DFT results

Q: What does PBEsol+SOC give for O$_3$ScV [R3c, no. 161]?
A: The net magnetic moment μ is 0.40 μB per atom.